Computed values

Zn8SnS8Cl4 [P-42m]
functional: r2SCAN+rVV10
net magnetic moment: 0.00 μB per atom